## tetragonal Ba2HoCu3O6 (P4/mmm, no. 123)
r2SCAN results
Neel temperature without 4f moments: 218 K
mean field temperature without 4f moments: 376 K
Curie Weiss temperature without 4f moments: -330 K
magnon bandwidth: 451 meV
fastest magnon speed: 140 km/s
slowest magnon speed: 7.4 km/s